Calculated properties

According to PBE0-D3(BJ), gaseous InMe2Cl has a μ of 3.81 D, an orbital energy of the HOMO of -7.59 eV, a computed HOMO–LUMO gap of 6.36 eV, a zero-point vibrational correction of 189.0 kJ/mol, a S° at T = 298 K of 370 J/(mol K) and a harmonic frequency of the strongest IR band of 755 cm^-1.
According to ωB97M-V//ωB97X-D3(BJ), the gas-phase dissociation WO2H(OiPr)⁺ → W(O)H(OiPr)⁺ + O (remark: not checked against measurements) has a dissociation energy (T = 0 K) of 4.44 eV.